compound & symmetry & system & method & remark & E$_{form}$ [eV] \\
\hline
MgPb3O4 & P4mm & neutral Pb vacancy (site 1 of 3), 32-atom cell, from the pure elements & PBE & doubtful: it includes the strain energy of another functional's geometry & 3.7 \\
HfSnSSe3 & P3m1 & neutral S vacancy, 24-atom cell, from the pure elements & PBE+D3(BJ) & - & 4.3 \\
rhombohedral Hg$_{2}$AsI & R3m, #160 & neutral I vacancy ($\mathrm{V_{I}}$), supercell size: 28 atoms, reference: pure elements & PBE+SOC & doubtful: it includes the strain energy of another functional's geometry & 1.9 \\
cubic iridium monosilicide & P2$_{1}$3, #198 & neutral Ir vacancy ($\mathrm{V_{Ir}}$), supercell of 32 atoms, under iridium-rich conditions & PW91 & doubtful: it includes the strain energy of another functional's geometry & 1.1 \\
BaB2S4 & Cc & neutral B-on-S antisite (site 1 of 4), 28-atom cell, from the pure elements & PBEsol & - & 3.7 \\
Si2CGe & R3m & neutral Ge-on-Si antisite (next to 4 C), 32-atom cell, from the pure elements & LDA & doubtful: it includes the strain energy of another functional's geometry & 0.8 \\
rhombohedral Cd$_{4}$Te$_{3}$Se & R3m, #160 & neutral Cd vacancy ($\mathrm{V_{Cd}}$) (site 1 of 2), biaxially strained by -3% in the (111) plane, supercell of 32 atoms, pure-element chemical potentials & PW91 & doubtful: it includes the strain energy of another functional's geometry & 1.0 \\
MgZnSi2O6 & R3 & neutral Zn-on-Mg antisite, 40-atom cell, from the pure elements & MACE-MPA-0 (machine-learned potential) & - & 3.1 \\
trigonal Ga$_{2}$InAs$_{3}$ & P3m1, #156 & neutral Ga vacancy ($\mathrm{V_{Ga}}$) (site 1 of 4), supercell size: 36 atoms, reference: pure elements & PBE & doubtful & 3.3 \\
cubic SnSi$_{3}$Ge$_{4}$ & P$\bar{4}$3m, #215 & neutral Sn vacancy ($\mathrm{V_{Sn}}$), supercell size: 32 atoms, reference: pure elements & PBEsol & - & 2.5 \\
rhombohedral Al$_{4}$CuRu & R$\bar{3}$m, #166 & neutral Ru antisite on the Cu site ($\mathrm{Ru_{Cu}}$), supercell size: 24 atoms, reference: pure elements & PBEsol & - & -0.1 \\
trigonal AlIn$_{5}$N$_{6}$ & P3m1, #156 & neutral Al antisite on the In site ($\mathrm{Al_{In}}$) (site 2 of 5), supercell size: 36 atoms, reference: pure elements & r2SCAN & - & -2.9 \\
rhombohedral NbTaLi$_{2}$O$_{6}$ & R3, #146 & neutral Nb antisite on the Li site ($\mathrm{Nb_{Li}}$) (site 2 of 2), supercell size: 40 atoms, reference: pure elements & MACE-MPA-0+D3(BJ) (machine-learned potential) & - & 2.4 \\
Ti7NiSi8 & Cm & neutral Si vacancy (site 6 of 6), 32-atom cell, from the pure elements & PBEsol & doubtful: it includes the strain energy of another functional's geometry & 2.6 \\
orthorhombic Mo$_{7}$WN$_{8}$ & Pmm2, #25 & neutral N vacancy ($\mathrm{V_{N}}$) (site 3 of 4), supercell size: 32 atoms, reference: pure elements & PET-OMat-S (machine-learned potential) & - & 1.2 \\
monoclinic AlGa$_{2}$In$_{2}$As$_{5}$ & Cm, #8 & neutral Al antisite on the Ga site ($\mathrm{Al_{Ga}}$) (site 2 of 2), supercell size: 30 atoms, reference: pure elements & r2SCAN & - & -0.4 \\
Ga4TeSeS2 & P3m1 & neutral Te-on-Ga antisite (site 4 of 4), 32-atom cell, from the pure elements & LDA & doubtful: it includes the strain energy of another functional's geometry & 2.9 \\
tetragonal copper thiochromite & I4$_{1}$/amd, #141 & neutral Cu antisite on the Cr site ($\mathrm{Cu_{Cr}}$), supercell size: 28 atoms, reference: pure elements & PBEsol & - & 2.0 \\
orthorhombic hafnium titanate & Pmc2$_{1}$, #26 & neutral Hf vacancy ($\mathrm{V_{Hf}}$), supercell size: 24 atoms, reference: pure elements & r²SCAN+rVV10 & doubtful: it includes the strain energy of another functional's geometry & 15.7 \\
orthorhombic GaScMgO$_{4}$ & Imma, #74 & neutral O vacancy ($\mathrm{V_{O}}$) (next to 2 Ga, 1 Mg and 1 Sc), supercell size: 28 atoms, reference: pure elements & PBEsol & - & 5.5 \\
monoclinic ZrHfBr$_{8}$ & P2, #3 & neutral Br interstitial ($\mathrm{Br_{i}}$), supercell size: 30 atoms, reference: pure elements & MACE-MPA-0 (machine-learned potential) & doubtful: it includes the strain energy of another functional's geometry & 1.2 \\
trigonal ZrHfSSe$_{3}$ & P3m1, #156 & neutral Zr antisite on the Se site ($\mathrm{Zr_{Se}}$) (site 2 of 3), supercell size: 24 atoms, reference: pure elements & LDA & doubtful: it includes the strain energy of another functional's geometry & 2.6 \\
δ-Ni$_{2}$Al$_{3}$ & - & neutral Ni vacancy ($\mathrm{V_{Ni}}$), supercell of 30 atoms, under nickel-rich conditions & PBEsol & doubtful: it includes the strain energy of another functional's geometry & 2.1 \\
orthorhombic Al$_{7}$Ga & Cmmm, #65 & neutral Ga vacancy ($\mathrm{V_{Ga}}$), supercell of 32 atoms, under gallium-rich conditions & r2SCAN & doubtful: it includes the strain energy of another functional's geometry & 0.5 \\
WMoSe3Te & P3m1 & neutral Se-on-W antisite, 24-atom cell, from the pure elements & MACE-MPA-0 (machine-learned potential) & doubtful: it includes the strain energy of another functional's geometry & 3.0 \\
monoclinic Li$_{2}$Rb$_{2}$SeS & P2$_{1}$/m, #11 & neutral Se interstitial ($\mathrm{Se_{i}}$), supercell size: 24 atoms, reference: pure elements & r2SCAN & - & 1.0 \\
orthorhombic MoHfAs$_{2}$ & Imm2, #44 & neutral interstitial O atom ($\mathrm{O_{i}}$), supercell size: 36 atoms, reference: pure elements & PBE & doubtful: it includes the strain energy of another functional's geometry & -1.9 \\
hexagonal ferrous telluride & P6$_{3}$/mmc, #194 & neutral Fe vacancy ($\mathrm{V_{Fe}}$), supercell of 32 atoms, under tellurium-rich conditions & PBE & - & -0.4 \\
CuPt-ordered Ga2PAs & R3m & neutral P vacancy, 28-atom cell, from the pure elements & PBE & - & 2.2 \\
rhombohedral AlInAs$_{2}$ & R3m, #160 & neutral Al vacancy ($\mathrm{V_{Al}}$) (site 1 of 2), supercell size: 32 atoms, reference: pure elements & SevenNet-l3i5 (machine-learned potential) & - & 2.2 \\
zinc-blende ZnS & - & neutral interstitial Cu atom ($\mathrm{Cu_{i}}$), supercell of 32 atoms, under zinc-rich conditions & PBEsol & doubtful: it includes the strain energy of another functional's geometry & 2.6 \\
orthorhombic Mo$_{3}$WTe$_{8}$ & Pmm2, #25 & neutral Mo vacancy ($\mathrm{V_{Mo}}$) (site 1 of 3), supercell size: 24 atoms, reference: pure elements & PET-OMat-S (machine-learned potential) & doubtful: it includes the strain energy of another functional's geometry & 2.9 \\